* PbGa₄CdRh₂Ni₃ (P4/nmm, #129): r2SCAN K0 126 GPa
* NiCuTe (P4/nmm, #129): r2SCAN K0 104 GPa
* Nb₂FeO₆ (Pbcn, #60): r2SCAN K0 160 GPa
* Nb₁₈CsC₉O₆ (P3̄1m, #162): r2SCAN K0 116 GPa